Simulation summary

Within rSCAN, epsilon-HfH2 in No. 139 is found to have a density of states within about 0.4 eV of the Fermi energy of 0.185 states/eV per atom.
Within r2SCAN meta-GGA, a nanosheet of VS2 is found to have a density of states within about 0.4 eV of the Fermi energy of 0.394 states/eV per atom, a spin polarization ratio near the Fermi energy of 3.32 % and a maximum site-projected spin moment of 0.697 Bohr magnetons.
A neutral W interstitial in NbWSSe3 in P3m1 (24-atom cell) was studied in GFN1-xTB (tight binding), where its density of states within about 0.4 eV of the Fermi energy equals 0.405 states/eV per atom.
Ag was studied in GGA-PBE, where its density of states within about 0.4 eV of the Fermi energy equals 0.301 states/eV per atom, its polarization-averaged intraband plasma energy equals 8.981 eV and its ⟨ρλ⟩ (orientational average) equals 8.695 10⁻¹⁶ Ω m². Experimentally, it has a plasma energy of 9.2 eV (optical constants).
monoclinic AgAl6 in No. 12 was studied in GGA-PBEsol, where its density of states within about 0.4 eV of the Fermi energy equals 0.392 states/eV per atom.
A neutral Fe vacancy in AgFeO2 in R-3m (28-atom cell) was studied in GGA-PBEsol, where its density of states within about 0.4 eV of the Fermi energy equals 0.564 states/eV per atom, its spin polarization ratio near the Fermi energy equals -77.58 %, its net magnetic moment of the simulation cell (spin only) equals 9.103 Bohr magnetons and its maximum site-projected spin moment equals 1.246 Bohr magnetons.
Pt was studied in GGA-PBE, where its density of states within about 0.4 eV of the Fermi energy equals 1.485 states/eV per atom.
tetragonal TiMoC in No. 119 was studied in GGA-PBEsol, where its density of states within about 0.4 eV of the Fermi energy equals 0.609 states/eV per atom.
Si-site Sb (Sb_{Si}) in pyrite-type SiP2 in No. 205 (substitution level 1/8) was studied in DFT-LDA, where its density of states within about 0.4 eV of the Fermi energy equals 0.135 states/eV per atom.
Within GGA-PBEsol, orthorhombic Hf2TiN3 in No. 71 is found to have a density of states within about 0.4 eV of the Fermi energy of 0.365 states/eV per atom, a polarization-averaged intraband plasma energy of 7.455 eV, a ⟨ρλ⟩ (orientational average) of 7.356 10⁻¹⁶ Ω m² and an excess enthalpy over a mechanical mixture of Fm-3m HfN and Fm-3m TiN of 17.39 meV/atom.
orthorhombic Fe2PdPt5 in No. 69 was studied in DFT-LDA, where its density of states within about 0.4 eV of the Fermi energy equals 1.087 states/eV per atom, its spin polarization ratio near the Fermi energy equals -8.93 % and its maximum site-projected spin moment equals 3.016 Bohr magnetons.
A neutral Nb vacancy in NbVC2 in R-3m (28-atom cell) was studied in GGA-PBEsol, where its density of states within about 0.4 eV of the Fermi energy equals 0.390 states/eV per atom.
Within GGA-PBE, a neutral C-on-Ge antisite defect (C_{Ge}) in rhombohedral Si2CGe in No. 160 (28-atom simulation cell) is found to have a density of states within about 0.4 eV of the Fermi energy of 0.202 states/eV per atom.
Within GGA-PBE, As-site S (S_{As}) (next to 3 Al and 1 Ga) in monoclinic GaAlNAs in No. 6 (12.5% S doping) is found to have a density of states within about 0.4 eV of the Fermi energy of 0.078 states/eV per atom.
Within AM05, Zr2Ge2PCl in P4mm (remark: doubtful) is found to have a density of states within about 0.4 eV of the Fermi energy of 0.232 states/eV per atom.
Within TPSS, Hf-site Zr (Zr_{Hf}) in tetragonal ordered Hf0.2Ti0.8N in No. 87 (25% Zr doping) is found to have a density of states within about 0.4 eV of the Fermi energy of 0.433 states/eV per atom.